B2 FeCo by PBEsol -> density of states within about 0.2 eV of the Fermi level 0.731 states/eV per atom, spin polarisation near the Fermi level -60.97 %, largest spin moment on one atom 2.711 μB, energy relative to the CuPt type structure -110.0 meV/atom; vs experimental value: ordered moment = 2.9 μB (for Fe)
HgCd2SeTe2 [I-4m2], on the lattice of HgZn2SeTe2 by r²SCAN -> computed band gap 0.63 eV